{"formula": "Ga2Se3", "sg": "C2/m", "case": "sheet, 2 layers", "xc": "r2SCAN+D3(BJ)", "ionization potential [eV]": 5.47}
{"formula": "trigonal RbMgRhCl₆", "sg": "No. 149", "case": "(112̄0) surface, d_slab = 9.4 Å", "xc": "PBEsol", "ionization potential [eV]": 6.50}
{"formula": "MoBiF6", "sg": "R-3", "case": "(10-10) surface, 4.9 Å film", "xc": "HISS", "ionization potential [eV]": 7.17}
{"formula": "orthorhombic C₂N₂H₅Cl", "sg": "No. 36", "case": "atomically thin sheet, 1L", "xc": "vdW-DF-cx", "remark": "doubtful", "ionization potential [eV]": 7.39}
{"formula": "tetragonal CaCu₂GeS₄", "sg": "No. 121", "case": "(100) surface, d_slab = 14.5 Å", "xc": "r2SCAN", "ionization potential [eV]": 5.16}
{"formula": "orthorhombic ordered Sn₀.₂₅Ge₀.₇₅", "sg": "No. 44", "case": "(110) surface, H-terminated 11.9 Å slab", "xc": "HSE06", "ionization potential [eV]": 4.68}
{"formula": "monoclinic Sn₄PtS₉Se", "sg": "No. 8", "case": "atomically thin sheet, 1L", "xc": "rVV10", "remark": "doubtful", "ionization potential [eV]": 6.63}
{"formula": "BeGeN2", "sg": "Pna21", "case": "(100) surface, 5.1 Å film", "xc": "PBEsol", "ionization potential [eV]": 5.64}